rev-vdW-DF2//r²SCAN+rVV10 gives the etch step *AlCl + HCl(g) → *AlCl-Cl + H (on 1 Cl) (HCl splitting its H-Cl bond; once the site has reacted with 1 HCl) on bare amorphous Al2O3 (at a site with one Al that starts bonded to O at 1.71, O at 1.79, O at 1.82 and Cl at 2.11 Å, 1.11 nm² cell) (remark: not checked against measurements; a lower path may exist; one patch of a glass that a learned potential made; other bonds change too; the product isn't quite the equation's) a reverse activation barrier of 0.69 eV.